compound  space group  case  method  result
ScAlO3  R3c  -  GW (G0W0 from PBE)  calculated minimum direct energy gap 7.513 eV
MoReS4  -  2D form, strained +2% along both in-plane axes  DFT-LDA  mean nearest-neighbour distance 2.368 angstrom; thickness t measured between outermost atomic centres 3.206 angstrom; shortest Mo–neighbor distance in the first coordination shell 2.378 angstrom; longest Mo bond length in the first coordination shell 2.436 angstrom